DFT results

crystal, space group, case, observed, functional, remark, result
HfMgF6, "R-3, No. 148", -, -, PET-MAD-S 1.6 (machine-learned potential), -, ΔEf -4.0 eV/atom
Ti6N, P-31m, "+1.5% biaxial strain in the (0001) plane, other dimensions held", -, PET-OMat-S (machine-learned potential), -, frequency of the lowest Γ-point optical mode (negative values denote imaginary frequencies) 162.3 cm^-1
chalcopyrite SnZnP2, -, -3% uniaxial strain along [110], "unstrained SnZnP2 (chalcopyrite, I-42d): band gap 1.45 eV", HSE06 hybrid DFT, -, calculated band gap 1.6 eV
Sc2ZrPdPt2, C2/c, "+2% biaxial strain in the (001) plane, other dimensions held", -, r2SCAN meta-GGA, -, mean density of states in a window of roughly ±0.4 eV centred on EF 0.500 states/eV per atom; strain energy 14.38 meV per atom; average in-plane stress (σxx + σyy)/2 (tensile > 0) 5.836 GPa
1T-PdSe2, P-3m1, at 4 GPa, -, r2SCAN+D3(BJ), -, mean density of states in a window of roughly ±0.2 eV centred on EF 0.386 states/eV per atom; avg. Fermi velocity vF 5.874 10⁵ m/s
ScHfN, P-6m2, -, -, rMS-RPBEl, -, mean density of states in a window of roughly ±0.2 eV centred on EF 0.387 states/eV per atom
Ti2HfNbC4, P4mm, -, -, r2SCAN meta-GGA, -, calculated density 7.795 g/cm^3; avg. NN distance rNN 2.158 Å; lattice parameter a 3.159 Å; lattice parameter c 8.860 Å; avg. NN distance at the Hf site (6 neighbors) 2.252 Å
WRb3O3F3, "R3, No. 146", -, -, r2SCAN+D3(BJ), -, atomic volume 19 Å^3/atom
ordered Mg0.5Cd0.5Se0.5Te0.5, "R3m, No. 160", -, -, r2SCAN meta-GGA, -, direction-averaged hole mass mh (harmonic mean) 0.316 m_e
ordered In0.75Ga0.25P0.25As0.75, "Amm2, No. 38", -, -, PET-OMat-S (machine-learned potential), without LO-TO splitting, ω_max(Γ) 280 cm^-1
MgHfAg4, Cmmm, at 3 GPa, -, r2SCAN meta-GGA, -, maximum distance from Hf to its first-shell neighbors 2.952 Å; relative volume change -2.596 %
Ga2AlZr6C3, "C2/m, No. 12", -, -, AM05, doubtful: it includes the strain energy of another functional's geometry, ΔH_mix relative to Zr2GaC (R-3m) and Zr2AlC (R-3m) 3.979 meV per atom